BiP₃ (R3, no. 146) was studied in HSE06, where its calculated direct gap Eg,dir equals 1.155 eV.
InAu5Al (P4/mmm) was studied in LDA, where its density of states within about 0.2 eV of the Fermi energy equals 0.295 states/eV per atom.
TiSrF₅ (C2/c, no. 15) was studied in HSE06, where its magnetic moment per atom equals 0.14 μB per atom.
HfYGe (P4/nmm, no. 129) was studied in WC, where its volume per atom equals 22.2 Å³/atom.